DFT results

crystal  symmetry  functional  result
C4H10HgS2  C2/c  r²SCAN+rVV10  average net Bader charge per Hg atom 0.57 e; average net Bader charge per C atom -0.04 e; average net Bader charge per H atom 0.02 e; average net Bader charge per S atom -0.32 e
Nb-Rh compound NbRh  P2/m  DFT-r2SCAN  Nb–Rh nearest-neighbor distance 2.73 Å